PBEsol on HSE06 geometries predicts that Mn on the Ga site in GaN (charge 0, spin 2, about C3v symmetry, nucleus: Ga with 4 N at 1.94 to 1.95 Å, 4.5 Å from the atom with the most spin, mean of 3 alike) (remark: the isotropic part lacks core polarization) has a ⁶⁹Ga isotropic hyperfine coupling of 0.27 MHz and a Ga-69 dipolar hyperfine constant A_dip (A∥ = A_iso + 2A_dip) of 0.20 MHz.
DD-PBE0 on HSE06 geometries predicts that C on the O site next to N on the O site in beta-Ga2O3 (C2/m) (charge 0, spin 1/2, on the O site with 3 Ga at a mean 1.87 Å and the O site with 3 Ga at a mean 1.87 Å, about Cs symmetry, nucleus: Ga with 4 O at 1.84 to 1.87 Å, 4.75 Å from the atom with the most spin, mean of 2 alike) (remark: this charge is never the stable one; the isotropic part lacks core polarization) has a ⁶⁹Ga isotropic hyperfine coupling of 13.1 MHz and a Ga-69 dipolar hyperfine constant A_dip (A∥ = A_iso + 2A_dip) of 1.44 MHz.
r2SCAN on HSE06 geometries predicts that a Ga-site vacancy next to H in an interstitial position in AsGa (charge -1, spin 1/2, about Cs symmetry, nucleus: Ga with 4 As at 2.43 to 2.48 Å, 2.43 Å from the atom with the most spin, mean of 2 alike) (remark: probably depends on the cell's size; rough, as it's sensitive to the k-mesh; the isotropic part lacks core polarization; in a test radical the isotropic part was over 25% off the all-electron value) has a ⁶⁹Ga isotropic hyperfine coupling of -23.9 MHz and a Ga-69 dipolar hyperfine constant A_dip (A∥ = A_iso + 2A_dip) of 1.69 MHz.
DFT-HSE06 gives Sn on the In site next to a Ga-site vacancy in GaInO4Zn (P2/m) (Ga and Zn ordered in rows, charge -1, spin 1/2, on the In site with 6 O at a mean 2.19 Å, about C1 symmetry, nucleus: Ga with 5 O at 1.81 to 2.14 Å, 2.14 Å from the atom with the most spin) (remark: the isotropic part lacks core polarization) a ⁶⁹Ga isotropic hyperfine coupling of -53.2 MHz and a Ga-69 dipolar hyperfine constant A_dip (A∥ = A_iso + 2A_dip) of -0.80 MHz.